Computed values

According to r2SCAN+rVV10, a free-standing (101) film of 3 cation layers cut from polar orthorhombic (Pca21) Hf0.5Zr0.5O2 (polar axis c, Hf and Zr in alternate planes, bare, faces named by its polarization as cut) (remark: not checked against measurements; the film left that phase as it relaxed, and what it became depends on the search) has a mean cation–anion bond length in cation layer 1 (numbered from the positively polarized face) of 2.054 Å, a mean cation–anion bond length in cation layer 2 (numbered from the positively polarized face) of 2.090 Å and a mean cation–anion bond length in cation layer 3 (numbered from the positively polarized face) of 2.058 Å.
At the r2SCAN+rVV10 level, a freestanding (011)-oriented HfO<sub>2</sub> thin film 7 cation layers thick, cut from the ferroelectric orthorhombic Pca2_1 phase (uncapped clean surfaces, c-axis polar) (remark: not checked against measurements; it may have no barrier to the lower form; only metastable) shows a mean cation–anion bond length in cation layer 1 (numbered from the positively polarized face) of 2.068 Å, a mean cation–anion bond length in cation layer 2 (numbered from the positively polarized face) of 2.136 Å, a mean cation–anion bond length in cation layer 3 (numbered from the positively polarized face) of 2.107 Å, a mean cation–anion bond length in cation layer 4 (numbered from the positively polarized face) of 2.116 Å, a mean cation–anion bond length in cation layer 5 (numbered from the positively polarized face) of 2.118 Å and a mean cation–anion bond length in cation layer 6 (numbered from the positively polarized face) of 2.124 Å.
At the r2SCAN+rVV10 level, a freestanding (010)-oriented ZrO<sub>2</sub> thin film 6 cation layers thick, cut from the ferroelectric orthorhombic Pca2_1 phase (polar along c, each face carrying 1 NH<sub>3</sub> per 27 Å² surface cell) (remark: not checked against measurements) shows an average bond length in cation layer 1 from the surface (averaged over both surfaces) of 2.122 Å, an average bond length in cation layer 2 from the surface (averaged over both surfaces) of 2.146 Å and an average bond length in cation layer 3 from the surface (averaged over both surfaces) of 2.153 Å.